Al<sub>2</sub>O<sub>3</sub> film on the In-terminated InP(001) substrate, Al atom (bonded to 4 O at 1.75 to 1.82 Å; 6.2 Å into the amorphous Al2O3 from the interface) in a stack | HSE (remark: one small model of the interface) | aluminum partial atomic charge (IAO scheme, ground state): 1.36 e
gold (space group #225), free-standing [110] nanowire (d = 1.33 nm), resolved by projection on spheres around the atoms, axial current, 300 K, 23 atoms in the 1D unit cell | r²SCAN | G<sub>undercoordinated</sub>/G<sub>total</sub> (ballistic): 63.0 %
amorphous Si3N4 with 4.3 NH2 and 4.3 NH per nm², carrying the product of N-H* + Ru(EtCp)(dmpd) → N-Ru(EtCp)* + Hdmpd, reaction Ru(EtCp)* + H2 → RuH(EtCp)* + H* (with that H on an atom that held the fragment), surface cell area 1.16 nm², p = 10 Pa | transition-state theory on HSE06-D3(BJ)//r2SCAN+rVV10 (remark: not checked against measurements; a higher saddle may lie on the way; an unconfirmed saddle; from a constrained structure, not a true saddle; its edge-sharing tetrahedra may be unusually reactive; one patch of a glass that a learned potential made; the precursor's own reaction is doubtful; the reference surface relaxed to a lower form; the slab has a lower form) | log10 of the reverse rate constant in s⁻¹ at 250 °C: 5.6
free-standing 2H-WS<sub>2</sub> monolayer with an adsorbed Cr atom | rev-vdW-DF2 (remark: not checked against measurements) | uncharged-defect formation energy (μ_Cr from bulk bcc Cr): 3.25 eV